First-principles data

## Re_2/ML-MoTe2 (ML = monolayer), without surface reaction
r2SCAN+rVV10 results
remark: this method missed its lab check; rests on an intact structure that is metastable against reacting with the surface
energy of the heaped or upright form relative to the flat-lying form: -0.62 eV

## transition state 1 of the Si(OH)3-NHSiH3 + OH⁻ reaction in water (Si-N cleavage, silicon nitride cluster model), 4 further explicit waters, etchant at 1 mol/L, associative path; at this point: Si-O forms and H transfer
ωB97M-V/SMD//B3LYP-D4 results
Si-N Wiberg bond order (bond to the leaving group): 0.72
intrinsic atomic orbital partial charge on the central silicon atom: 1.86 e
partial charge on the leaving nitrogen from intrinsic atomic orbital analysis: -1.19 e
Wiberg bond order (WBO) of the forming silicon–oxygen bond: 0.19

## one oxygen atom introduced into the amorphous Ti42C17N41 structure, in one cell, at the most stable site, with nearby atoms Ti 1.75, Ti 1.94, N 2.55 Å away
DFT (r2SCAN) results
remark: a learned potential made the glass
ω_min of the three O vibrational modes in the frozen-host approximation: 165 cm-1
O vibrational frequency (host atoms fixed, middle of three modes): 480 cm-1
vibration frequency of the stiffest of the three oxygen modes in a static host: 678 cm-1

## Ru(0001)-(2×2) with 0.25 ML of O in hcp sites, N atom (bonded to 2 C and Si) of intact adsorbed SiH3(NEt2), coverage = 0.99/nm2
RPBE ΔSCF on r2SCAN+rVV10 geometries results
remark: not checked against measurements; at best metastable, as a reacted form is lower; the hole is probably overscreened in this small cell
core-level N 1s binding-energy shift (relative to N bonded to 2 C and Si in gaseous SiH3(NEt2), after adding the adsorbate-free surface's work function): -0.69 eV

## Ge–Ge bond rupture on H₂O attack in aqueous medium (germanium represented by the cluster Ge(GeH3)(OH)2–GeH3), 1 further explicit water, in pure water, direct path with no adduct
r2SCAN-D4/SMD//B3LYP-D4 results
remark: this method missed its lab check; ωB97M-V's barriers for Ge and SiGe are far above those from measured etch rates
Gibbs energy of activation at 25 °C taken as the largest increase from the reactants or any preceding minimum: 146.0 kJ mol⁻¹
log₁₀(k_TST/s⁻¹) per bond (pure H₂O, 25 °C): -12.8

## Mg3CdTe4 in P-43m, Sn on Mg's site, an ordered alloy
G0W0@r2SCAN + r2SCAN+rVV10 relaxation energies results
remark: spin-orbit coupling matters here, and is left out; the host's gap may be too narrow; not converged with the cell's size; not checked against measurements
(2+/+) charge transition level above the VBM: 1.14 eV
(+/0) charge transition level above the VBM: 1.53 eV

## the first intermediate in the aqueous cleavage of the Si-B bond of SiH2(OH)-BH3⁻ (a cluster model of boron-doped silicon) by F⁻ with NH4⁺, 3 further explicit waters, etchant at 1 mol/L, its parts already together, direct path with no adduct; at this point: with the bond whole
B3LYP-D4/C-PCM results
Si–B distance to the leaving group: 2.252 Å

## amorphous In-Zn oxide (In:Zn = 1:2), O atom (bonded to 2 In and 1 Zn; to 2 In and 2 Zn without the defect; 2.85 Å from the defect) at interstitial H (charge -1; as H on metal; nearest metals Zn at 1.8 Å, In at 1.9 Å, In at 2.3 Å, Zn at 2.8 Å and Zn at 3.2 Å)
LAK on r2SCAN geometries results
remark: such values missed their lab check; a learned potential made the glass; usually not the lowest form at this charge; includes a lasting rearrangement of the glass
C_Q(¹⁷O): 3.80 MHz

## single Co adatom on monolayer MoSe2
HSE06+D3(BJ)//r2SCAN+rVV10 results
remark: the same calculation in r2SCAN+rVV10 missed its lab check on metal adatoms
adsorption energy referenced to the isolated gas-phase atom (negative if bound): -1.209 eV

## gaseous [GaI3]2, name: gallium triiodide dimer
binary-encounter-Bethe (BEB) theory on G0W0 levels//ωB97X-D3(BJ) results
remark: this method missed its lab check
peak value of the total electron ionisation cross-section Q_ion: 38.0 Å²

## the gas-phase protolysis WCl4F + HF → WCl3F2 + HCl
ωB97X-D3(BJ) results
ΔS of reaction at 1 bar and 298 K: 2.8 J/(mol K)
change in zero-point energy on reaction: -3.9 kJ mol⁻¹

## gaseous Zr(MeCp)2(OMe), name: methoxobis(methylcyclopentadienyl)zirconium
G0W0@ωB97X-D3(BJ)//ωB97X-D3(BJ) results
remark: not checked against measurements
vertical ionization energy from occupied level 1 (counted from the HOMO, degenerate levels as one): 5.5 eV
vertical ionization energy from occupied level 2 (counted from the HOMO, degenerate levels as one): 7.9 eV
vertical ionization energy from occupied level 3 (counted from the HOMO, degenerate levels as one): 8.5 eV
vertical ionization energy from occupied level 4 (counted from the HOMO, degenerate levels as one): 8.8 eV
vertical ionization energy from occupied level 5 (counted from the HOMO, degenerate levels as one): 9.0 eV
vertical ionization energy from occupied level 6 (counted from the HOMO, degenerate levels as one): 9.9 eV

## In replacing Al near the interface of an amorphous Al2O3 layer on amorphous InGa3Zn2O8, layer: amorphous Al2O3, distance from interface 2: 2.3 Å, bonded atoms: 4 O
hybrid DFT (HSE06) results
remark: one site in one model
spin-only total magnetic moment of the supercell, charge state 0: 0.00 μ_B
closest-neighbor bond length of the In atom, to O, charge state 0: 2.007 Å
IAO atomic charge of In for the defect in charge state 0: 1.30 e

## single Sb adatom on θ-TaN(0001) where NH fills every position of the next N
rev-vdW-DF2 results
remark: an idealized termination
nearest-neighbor N distance at the saddle point of the minimum-barrier hop: 2.09 Å
transition-state height above the clean surface's topmost atom, for the lowest-barrier hop: 0.62 Å
Bader charge in the transition state (TS) of the easiest hop: 1.09 e
adatom local spin magnetic moment, magnitude, by Hirshfeld analysis at the saddle of the minimum-barrier hop: 0.34 μ_B

## amorphous phase of In-Ga-Zn-O with 4:1:1 cation stoichiometry, O atom (neighbours In at 2.10 Å (which has 4 O), Zn at 2.13 Å (5 O), In at 2.27 Å (6 O), In at 2.29 Å (4 O); 3.31 Å from the defect) at an O vacancy with one H 3.5 Å away (charge 0; as H on metal; the missing O was bonded to 2 In, 1 Ga and 1 Zn; the metals nearest to the vacant site are Zn at 1.9 Å, In at 1.9 Å, Zn at 2.7 Å, In at 2.7 Å and In at 3.5 Å)
LAK on r2SCAN geometries results
remark: a learned potential made the glass; it may ionize in a larger cell; this form is never the stable one in HSE06
s-projected atomic spin population (PAW sphere): 0.007 electrons
np↑ − np↓ within the atomic PAW sphere: 0.053 electrons

## reaction CCHCHCCHC* → CHCCHCHC* + C* on Mo/Si-terminated tetragonal MoSi2(110)
rev-vdW-DF2 results
length of the breaking C-C bond at the TS: 2.40 Å
modulus of the imaginary harmonic frequency of the transition structure on a rigid slab: 227 cm-1
total net Bader charge of the adsorbed species in the TS geometry: -4.46 e
ΔE_ZPE‡ for the forward reaction: -0.11 eV

## O vacancy with 2 H atoms added near the interface between orthorhombic HfO2(100) and amorphous SiO2, located 0.7 Å inside the orthorhombic HfO2 layer from interface 1
HISS results
remark: one site in one model; not checked against measurements
EB (positive = exothermic binding) from 2 atomic H, same charge +1 on both sides of the reaction: 4.70 eV
EB (positive = exothermic binding) from 2 atomic H, same charge 0 on both sides of the reaction: 6.04 eV
binding energy (positive if bound) relative to 2 free H atoms (Fermi level at the CBM of orthorhombic HfO2): 6.42 eV

## N1 Ti2 in P4_2/mnm, Ga diffusing by the vacancy mechanism, occupying the Ti lattice site, associated with a missing Ti atom
optB86b-vdW on r2SCAN geometries results
remark: not checked against measurements; the host rearranges differently round the pair and the lone vacancy
vacancy–solute binding energy, positive for attraction: 0.48 eV

## hydroxylated bixbyite-type In2O3(111) (3.4 bridging OH nm⁻²), band of the symmetric In-O stretch of OH bonded to three In (mixed with the In-O stretch of OH bonded to Hf and In; one mode per cell) at the reacting site after the step O-H* + HfCl4 → O-HfCl3* + HCl, in-plane cell area of 1.8 nm²
rev-vdW-DF2 results
remark: not checked against measurements; noisy force constants; the product may have lower forms; less sure, as it couples to atoms that were held
absolute IR intensity A per cell (E-field perpendicular to the surface): 4.3 km/mol

## O vacancy with added 2 H near the interface of SiO2 on relaxed Si0.5Ge0.5(001), 0.0 Å into the a-SiO2 from interface 1
hybrid DFT (HSE06) results
remark: one site in one model; not checked against measurements
EB (positive = exothermic binding) from 2 atomic H, same charge 0 on both sides of the reaction: 4.48 eV
Eb relative to 2 isolated H atoms (Eb > 0 if bound), EF at the valence band maximum of Si0.5Ge0.5: 4.48 eV
Eb relative to 2 isolated H atoms (Eb > 0 if bound), EF at midgap of Si0.5Ge0.5: 4.48 eV
dissociation energy into 2 free H atoms, Fermi level at the CBM of Si0.5Ge0.5: 4.48 eV

## F-saturated diamond(100)-(2×1) dimer rows, one F per dimer atom, etch step H(g) → H (on its neighbour C), with the surface's C-C parted (the first reaction of H• near the C-C back bond of (*C)2(*CF)CF), surface area of 1.01 nm² per cell
RPBE//r2SCAN+rVV10 results
remark: not checked against measurements
adsorption energy of the unreacted molecule (negative = exothermic): 0.02 eV
reaction energy ΔEr from the isolated reactants to the product: 0.91 eV

## short-circuited RuO2(100)/Hf0.5Zr0.5O2(001)/RuO2(100) capacitor with a polar Pca2_1 film and O-terminated electrodes, 10 cation planes thick, ordered alloy, rutile RuO2 strained to fit the film, abrupt single-domain model, polarization counted from cubic fluorite
r2SCAN+rVV10 results
remark: not checked against measurements
out-of-plane polarization at the film center normalized to the bulk value: 76 %

## C₃≡Si• centre near the nitrided SiO2/4H-SiC interfaces on the polar faces, 0.7 Å into the 4H-SiC from interface 1, the Si face, (0001), of 4H-SiC against nitrided SiO2, total charge 0, reaction: Si• + NH3 → Si-NH2 + H
r2SCAN + harmonic transition-state theory results
remark: one path at one site in one model; the bonds that change differ from those named; only H's modes are counted; no tunnelling; not checked against measurements
ratio of reverse rate constants for H and D, kr(H)/kr(D), at 125 °C: 1.1
ratio of reverse rate constants for H and D, kr(H)/kr(D), at 400 °C: 1.3

## CH3N(CH2)CH3* → CH3N(CH2)CH2* + H* on Al/Cu-terminated θ-CuAl2(101)
optB88-vdW//rev-vdW-DF2 results
remark: not checked against measurements
reaction energy E_rxn, non-interacting separate adsorbates: 0.47 eV

## gas-phase silylation Rh(hfac)(CO)2 + SiH2Cl2 → Rh(SiHCl2)(CO)2 + Hhfac, Hhfac: hexafluoroacetylacetone (enol), hfac: hexafluoroacetylacetonate
ωB97M-V//ωB97X-D3(BJ) results
κ_Eckart (highest TS, 100 °C): 1
κ_Eckart (highest TS, 200 °C): 1
κ_Eckart (highest TS, 300 °C): 1
κ_Eckart (highest TS, 400 °C): 1

## amorphous Ga-Zn-O with Ga:Zn = 2:1, O atom (neighbours Ga at 1.85 Å (which has 4 O), Ga at 1.87 Å (3 O), Zn at 1.93 Å (4 O); 2.94 Å from the defect) at an O vacancy holding one H (charge -1; as H on metal; the missing O was bonded to 3 Ga; nearest metals Ga at 1.7 Å, Ga at 1.8 Å, Ga at 2.2 Å, Zn at 2.9 Å and Ga at 3.1 Å)
HSE06 on r2SCAN geometries results
remark: such values missed their lab check; a learned potential made the glass; metals trap two of the electrons
C_Q(¹⁷O): 5.05 MHz
asymmetry ηQ of the quadrupole coupling tensor: 0.47

## P at the Ru(0001)/TiN(001) coincidence interface, 1 solute per 1.01 nm², 16:11 surface unit cell match, twist angle 4.3°, TiN strain 3.1% and -0.2%
DFT (r2SCAN) results
remark: this method missed its lab check; an idealized interface, with no sites tried inside the TiN
Rice-Wang embrittlement energy per solute atom, signed negative for embrittlers and positive for cohesion enhancers, solute ending up on the TiN fracture surface: 1.54 eV
solute-induced change in the work of separation per unit area, with the solute left on the TiN fracture surface: 0.24 J/m^2

## 4H-SiC, Y substitutional on Si, k configuration on the Si sublattice, M(q = +1) = 0 μ_B, M(q = 0) = 1 μ_B
HISS results
remark: the spin is unsure; may be a broken-symmetry spin state; such barriers missed their lab check, and real ones can be far lower
classical barrier for hole capture at charge state 0 (configuration-coordinate diagram): 0.00 eV
Marcus-theory energy barrier to hole capture, initial charge 0: 0.00 eV

## gaseous 2-C4F8, name: (E)-octafluoro-2-butene
G0W0@ωB97X-D3(BJ)//ωB97X-D3(BJ) results
remark: not checked against measurements
vertical ionization energy from occupied level 11 (counted from the HOMO, degenerate levels as one): 20.8 eV
vertical ionization energy from occupied level 12 (counted from the HOMO, degenerate levels as one): 21.0 eV
vertical ionization energy from occupied level 13 (counted from the HOMO, degenerate levels as one): 21.4 eV
vertical ionization energy from occupied level 14 (counted from the HOMO, degenerate levels as one): 22.7 eV
vertical ionization energy from occupied level 15 (counted from the HOMO, degenerate levels as one): 24.1 eV
vertical ionization energy from occupied level 16 (counted from the HOMO, degenerate levels as one): 25.6 eV

## amorphous InGaZnO4 surface model (OH coverage = 6.9 nm⁻²), band of the Ga-O stretch of OH bonded to Ga (one mode per cell) at the reacting site before the step O-SiH3* + H2O → O-SiH2(OH)* + H2 (earlier: SiH3(NiPr2) binds at O-H and loses NiPr2 as HNiPr2), in-plane cell area of 1.2 nm²
DFT (PBEsol) results
remark: such values missed their lab check in r2SCAN+rVV10; one small patch, and a learned potential made the glass
ν̃_harm: 594 cm-1

## ordered Sc0.125Al0.875N in Cm, Cl interstitial, alloy with an ordered atomic arrangement
G0W0@r2SCAN + r2SCAN relaxation energies results
remark: a lower state may be missing; not converged with the cell's size; the host's gap may be too narrow; the guest may have taken a host atom's site; not checked against measurements
(2+/+) charge transition level above the VBM: 0.76 eV

## θ-Al2O3, H interstitial adjacent to a Hf substitutional on Al, charge 0, Cs symmetry, local vibrational mode: the 2nd highest of 3
DFT (r2SCAN) results
ν_harm: 1478 cm-1
ω_harm (100-site cell, 1 k-point): 1481 cm-1
wavenumber ν̃ in the harmonic approximation for ²H on the defect's H site: 1081 cm-1
harmonic vibrational frequency with ¹⁸O substituted for ¹⁶O at an O site 2.18 Å from the defect H atom: 1475 cm-1